First-principles data

Al(CH₂CHCH₂)(C₂H₅)₂ adsorbate on Ni₂Al₃(101̄1), Al-terminated by detailed balance with unit sticking on rev-vdW-DF2 (remark: this method missed its lab check on binding energies) => log10 of the rate constant for desorption in s⁻¹ at 200 °C -5.6, log10 of the rate constant for desorption in s⁻¹ at 300 °C -1.3, log10 of the rate constant for desorption in s⁻¹ at 400 °C 1.7
CH₃CCH adsorbate on NiAl(100), Al-terminated by detailed balance with unit sticking on optB88-vdW//rev-vdW-DF2 (remark: the same calculation in rev-vdW-DF2 missed its lab check on binding energies) => log10 of the rate constant for desorption in s⁻¹ at 200 °C -13.3, log10 of the rate constant for desorption in s⁻¹ at 300 °C -7.9, log10 of the rate constant for desorption in s⁻¹ at 400 °C -4.2
AlF₃(ads) on Rh(100) by detailed balance with unit sticking on rev-vdW-DF2 (remark: this method missed its lab check on binding energies) => log10 of the rate constant for desorption in s⁻¹ at 200 °C 2.3, log10 of the rate constant for desorption in s⁻¹ at 300 °C 4.6, log10 of the rate constant for desorption in s⁻¹ at 400 °C 6.1
Al(N(CH3)2)3 adsorbed on Al/Cu-terminated θ-CuAl2(101) by detailed balance with unit sticking on RPBE//rev-vdW-DF2 (remark: the same calculation in rev-vdW-DF2 missed its lab check on binding energies) => log10 of the rate constant for desorption in s⁻¹ at 200 °C 12.1, log10 of the rate constant for desorption in s⁻¹ at 300 °C 13.2, log10 of the rate constant for desorption in s⁻¹ at 400 °C 14.0
Cu(P(CH3)3)Cp adsorbed on Al/Cu-terminated η2-CuAl(001) (axes b < c < a) by detailed balance with unit sticking on rev-vdW-DF2 (remark: this method missed its lab check on binding energies) => log10 of the rate constant for desorption in s⁻¹ at 200 °C -1.5, log10 of the rate constant for desorption in s⁻¹ at 300 °C 1.9, log10 of the rate constant for desorption in s⁻¹ at 400 °C 4.2